At the r2SCAN level, an O atom (bonded to 1 In, 2 Ga and 1 Zn; 3.28 Å from the defect) at interstitial H (charge -1; as a hydroxyl; nearest metals Zn at 2.5 Å, Zn at 2.6 Å, In at 2.6 Å, In at 2.8 Å and Ga at 2.9 Å) in InGaZnO4 with an amorphous structure (remark: not checked against measurements; a learned potential made the glass; metals trap two of the electrons, and in HSE06 such forms are almost never as stable as charge +1; includes a lasting rearrangement of the glass; without the cell's charged background, about 0.2 eV higher per unit of positive charge; with the core hole its sign may differ) shows an initial-state O 1s binding energy relative to the average for oxygen in the defect-free film of 0.25 eV and an O 1s binding energy shift in the initial-state approximation, relative to the same atom without the defect of -0.06 eV.